Computed values

formula & space group & system & method & anisotropic Eliashberg T_c (r2SCAN, with any spin-orbit correction) [K] \\
\hline
rhombohedral MoB3 (molybdenum triboride) & #166 & - & anisotropic Eliashberg theory in r2SCAN & 0.0 \\
orthorhombic Zr2TiN (zirconium titanium nitride) & #71 & - & anisotropic Eliashberg theory in r2SCAN & 0.3 \\
monoclinic Ti2NbC2 (titanium niobium carbide) & #15 & - & anisotropic Eliashberg theory in r2SCAN & 1.0 \\
Sc3TiN3 & Cm & spin-orbit: if heavy & anisotropic Eliashberg theory in r2SCAN & 2.3 \\
tetragonal ZrNb2C3 (zirconium niobium carbide) & #139 & spin-orbit: if heavy & anisotropic Eliashberg theory in r2SCAN & 14.8 \\
monoclinic Rb-Ag compound Rb3Ag & #11 & spin-orbit: if heavy & anisotropic Eliashberg theory in r2SCAN & 0.0 \\
trigonal Rb-K-Ba-Cu compound RbKBaCu & #164 & spin-orbit: if heavy & anisotropic Eliashberg theory in r2SCAN & 0.0 \\
monoclinic Sc6O5 (scandium oxide) & #12 & spin-orbit: if heavy & anisotropic Eliashberg theory in r2SCAN & 9.2 \\